{"formula": "BaFeO3", "sg": "Pm-3m", "case": "cobalt dopant on an iron site, 12.5% Co", "xc": "DFT (PBEsol)", "average DOS within approximately ±0.4 eV of the Fermi level [states/eV per atom]": 0.280, "net spin magnetization integrated over the cell [μ_B]": 28.1, "largest atomic spin magnetic moment [μ_B]": 2.879}
{"formula": "Zr6FeSn2", "sg": "P-62m", "xc": "HSE06 hybrid DFT", "average DOS within approximately ±0.4 eV of the Fermi level [states/eV per atom]": 0.704}
{"formula": "Ti5MoCu2", "sg": "I4/mmm", "case": "neutral molybdenum vacancy, 32-atom cell", "xc": "r2SCAN meta-GGA", "average DOS within approximately ±0.4 eV of the Fermi level [states/eV per atom]": 1.313}
{"formula": "Nb2Ge", "sg": "I4/mcm", "case": "zirconium dopant on a niobium site, 1 in 16", "xc": "rev-vdW-DF2", "average DOS within approximately ±0.4 eV of the Fermi level [states/eV per atom]": 0.719}
{"formula": "CuAl5", "sg": "P-3m1", "case": "germanium dopant on an aluminum site (site 3 of 3), 1 in 20", "xc": "rSCAN", "average DOS within approximately ±0.4 eV of the Fermi level [states/eV per atom]": 0.365}
{"formula": "Ta6AlGe", "sg": "Pm-3", "case": "neutral germanium on the tantalum site, 32-atom cell", "xc": "HSE06 hybrid DFT", "average DOS within approximately ±0.4 eV of the Fermi level [states/eV per atom]": 0.677}
{"formula": "Fe5Al3B2", "sg": "P4/mbm", "xc": "HSE06 hybrid DFT", "average DOS within approximately ±0.4 eV of the Fermi level [states/eV per atom]": 0.256, "spin polarisation in the vicinity of the Fermi level [%]": -21.74, "largest atomic spin magnetic moment [μ_B]": 2.453}
{"formula": "ZrTiTe4", "sg": "P2/m", "case": "Sc substituting for Ti, 1 in 4", "xc": "rev-vdW-DF2", "average DOS within approximately ±0.4 eV of the Fermi level [states/eV per atom]": 0.387}
{"formula": "Y2Ir3PtSi4", "sg": "C222", "case": "tin dopant on a silicon site (site 3 of 3), 1 in 12", "xc": "r²SCAN+SOC", "average DOS within approximately ±0.4 eV of the Fermi level [states/eV per atom]": 0.421}
{"formula": "BaPd2Bi3", "sg": "R-3m", "case": "neutral interstitial nitrogen atom, 24-atom cell", "xc": "HSE06 hybrid DFT", "average DOS within approximately ±0.4 eV of the Fermi level [states/eV per atom]": 0.339}
{"formula": "Co4PtNi4", "sg": "I4/mmm", "case": "neutral cobalt vacancy, 27-atom cell", "xc": "BEEF-vdW", "average DOS within approximately ±0.4 eV of the Fermi level [states/eV per atom]": 1.137, "spin polarisation in the vicinity of the Fermi level [%]": -64.04, "net spin magnetization integrated over the cell [μ_B]": 27.29, "largest atomic spin magnetic moment [μ_B]": 1.811}
{"formula": "δ-MoN", "sg": "P6_3mc", "case": "potassium dopant on a molybdenum site (site 2 of 2), 1 in 16", "xc": "DFT (PBEsol)", "remark": "doubtful: the cells may differ in a second way, such as a distortion that only some of them made, so their differences needn't come from the stated change", "average DOS within approximately ±0.4 eV of the Fermi level [states/eV per atom]": 0.431}
{"formula": "ordered PtSe1.6Te0.4", "sg": "P-3m1", "case": "neutral native platinum interstitial, 45-atom cell", "xc": "rVV10", "average DOS within approximately ±0.4 eV of the Fermi level [states/eV per atom]": 0.367}
{"formula": "Y7ScSi8", "sg": "C2/m", "case": "far pair", "xc": "DFT (PBEsol)", "average DOS within approximately ±0.4 eV of the Fermi level [states/eV per atom]": 0.543, "E(pair) − E(isolated defects) [eV]": -0.002}
{"formula": "Sr4Au6AlGa", "sg": "Fmm2", "xc": "HSE06 hybrid DFT", "average DOS within approximately ±0.4 eV of the Fermi level [states/eV per atom]": 0.462}
{"formula": "TaW3N4", "sg": "P-6m2", "case": "oxygen dopant on a nitrogen site (next to 3 Ta and 3 W), 1 in 16", "xc": "HSE06 hybrid DFT", "remark": "doubtful: the cells may differ in a second way, such as a distortion that only some of them made, so their differences needn't come from the stated change", "average DOS within approximately ±0.4 eV of the Fermi level [states/eV per atom]": 0.256}